formula  symmetry  case  method  remark  result
formation of RhH(OH)Cl(PF3) from RhCl(PF3) and H2O by gas-phase oxidative addition  -  -  ωB97X-D3(BJ)  -  entropy of activation at 298 K with respect to the free reactants (singlet channel, 1 bar standard state) -154.8 J/(mol K); ΔE_ZPE (singlet TS minus separated reactants) -0.6 kJ/mol
amorphous In-Ga-Zn-O (In:Ga:Zn = 1:3:2)  -  O atom (bonded to 2 Ga and 2 Zn; 3.12 Å from the defect) at an O vacancy holding one H (charge +1; as H on metal; the missing O was bonded to 1 In and 3 Ga; nearest metals Ga at 1.6 Å, Ga at 2.3 Å, In at 2.4 Å, Ga at 2.5 Å and Ga at 3.1 Å)  LAK on r2SCAN geometries  such values missed their lab check; a learned potential made the glass  electric quadrupole coupling constant C_Q of the O-17 nucleus 3.74 MHz
RP-type layered perovskite Ca2HfO4  -  (001) film at -2% biaxial strain, space group Pbca, the ideal Ruddlesden-Popper cell's axes a ≤ b, single domain at 0 K and fixed strain  LDA  not checked against measurements  isotropic average of the static dielectric tensor 18.5; static relative permittivity along the film normal 15.3; ε_a(0) 20.1; static dielectric constant along b 20.1; total (ionic + electronic) dielectric constant in the c direction 15.3
amorphous In-Zn-O with In:Zn = 1:1  -  O atom (bonded to 1 In and 3 Zn at 1.95 to 2.36 Å), defect-free, quenched sample 1  r2SCAN with semicore states  such values missed their lab check; a learned potential made the glass  electric quadrupole coupling constant C_Q of the O-17 nucleus -1.51 MHz
initially bare Y2O3(111) slab in the bixbyite structure with 4.6 O/nm² removed and 2 Cl added in place of each  -  1.94 nm² cell  r2SCAN+rVV10  a rebuilt layer, which a real surface needn't reach  vacuum potential energy step change from the unmodified surface, relative to the deep-slab potential 1.29 eV
the gas-phase dissociation GaMeI⁺ → GaI⁺ + CH3  -  -  ωB97M-V//ωB97X-D3(BJ)  not checked against measurements  E_diss at 0 K 3.28 eV
ion-pair production in the gas phase (e + ZrCl2(OH)2 → ZrCl2(OH)⁺ + OH⁻ + e)  -  -  r2SCAN-D4//ωB97X-D3(BJ)  not checked against measurements  thermochemical reaction threshold ΔE(0 K) 11.00 eV
bilayer of GaSe-type Ga2SSe (Se-Ga-Ga-S from the bottom) on H-MoTe2 in AbA BccB stacking  -  sites lettered from the bottom, anions in capitals, strained to a common lattice  rev-vdW-DF2  not checked against measurements  VB edge position relative to E_vac on the upper side -5.447 eV; energy of the conduction band bottom with the top-side vacuum level set to zero -4.470 eV
bare (0001)-oriented ruthenium surface  -  ordered monolayer of the phosphonic acid C12H24F3O3P (R-PO(OH)2 → RPO3H* + ½ H2, R = 12,12,12-trifluorododecyl), 4.54 molecules per nm², 2 per cell  optB88-vdW on rev-vdW-DF2 geometries  not checked against measurements  reaction energy per molecule relative to the uncoated surface and gas-phase molecules (negative = favorable) -3.53 eV
m-HfO2 (space group P21/c) with substitutional La at 6.25% and Si at 3.12% of cation sites plus charge-compensating vacancies at 1.56% of O sites  -  stress-free, one quasi-random Hf29La2SiO63 cell  r²SCAN  not checked against measurements  smallest of the three pseudocubic lattice parameters 5.170 Å; intermediate edge length of the pseudocubic cell 5.197 Å; length of the longest pseudocubic cell edge 5.350 Å
alpha-quartz SiO2  P3221  Mg on Si's site next to N on O's site, charge +2, spin 1/2, about C1 symmetry, nucleus: O with 1 N at 1.47 Å, 1 Si at 1.70 Å and 1 Mg at 2.00 Å, 1.47 Å from the atom with the most spin  HSE06  -  ¹⁷O principal hyperfine coupling constant (smallest in magnitude) 4.35 MHz; intermediate-magnitude principal value of the ¹⁷O hyperfine tensor 6.09 MHz; ¹⁷O principal hyperfine coupling constant (largest in magnitude) -28.5 MHz; A_iso^core(¹⁷O) 6.65 MHz
gaseous ZrOF2⁻  -  doublet, anion of: difluorooxozirconium  ωB97X-D3(BJ)  -  zero-point energy 0.157 eV